Crystal & Space group & Theory & Result \\
\hline
OsBa$_2$H$_6$ & Fm$\bar{3}$m & r²SCAN & vibrational Helmholtz free energy at 50 K 135 meV/atom; vibrational Helmholtz free energy at 100 K 132 meV/atom; vibrational Helmholtz free energy at 200 K 122 meV/atom; vibrational Helmholtz free energy at 298 K 106 meV/atom; vibrational Helmholtz free energy at 600 K 34 meV/atom; vibrational Helmholtz free energy at 1000 K -106 meV/atom \\
Rb2MnF4 & I4/mmm & r2SCAN+U & average self-force constant of Rb 41 N/m; average self-force constant of Mn 175 N/m; average self-force constant of F 66 N/m \\